DFT results

Calculations on the (100) surface of orthorhombic NiGe [Pnma] (13.5 Å film) with DFT-LDA (remark: doubtful: it includes the strain energy of another functional's geometry) yield a surface energy of 2.23 J/m^2. With MACE-MPA-0 (machine-learned potential), we obtain for a neutral Ge interstitial in GeSi11 [P3m1] (48-atom cell, Si-rich) a defect formation energy of 2.99 eV. Calculations on the MgSi (010) surface [#2] (11.5 Å thick film) with RPBE yield an average DOS within approximately ±0.2 eV of the Fermi level of 0.242 states/eV per atom. With GGA-PBEsol, we obtain for PbSnSTe [#59] a heat of formation of -0.43 eV/atom. With GGA-PBE, we obtain for Rb substituting for K in K2PtF6 [P-3m1] (1 in 12) an energy of substitution of 0.00 eV. Calculations on a (110) film of WGeSi (about 14 Å thick) with GGA-PBE yield a vacuum work function of 4.33 eV. With HSE06@PBE, we obtain for an atomically thin sheet of BiSbTe$_3$ [#160] (3-layer stack) a theoretical band gap of 0.56 eV. Calculations on the Ca$_3$BN$_3$ (110) surface [#123] (5.1 Å thick film) with revPBE (remark: doubtful: it includes the strain energy of another functional's geometry) yield a surface energy of 0.57 J/m^2. With PET-OMAD-S (machine-learned potential), we obtain for a neutral Cu interstitial in WSeTe [Cm] (24-atom cell, from the pure elements) (remark: doubtful: it includes the strain energy of another functional's geometry) a defect formation energy of 1.28 eV. Calculations on Al$_4$B$_4$N$_4$As$_3$P [#187] with r2SCAN+rVV10 (remark: doubtful: so small a gap may close between the k-points) yield a theoretical band gap of 0.08 eV. With GGA-PBE, we obtain for the (11-20) surface of NiPd [R-3m] (8.1 Å film) an average DOS within approximately ±0.2 eV of the Fermi level of 1.685 states/eV per atom, a DOS spin polarization near E$_F$ of -72.37 % and a largest local spin magnetic moment μ$_{spin}$ of 0.915 μB. Calculations on the neutral point defect $\mathrm{Se_{S}}$ (site 5 of 5) in Mg$_3$Zn$_3$S$_5$Se [#156] (36-atom cell, chemical potentials of the pure elements) with r²SCAN yield a defect formation energy of 0.24 eV.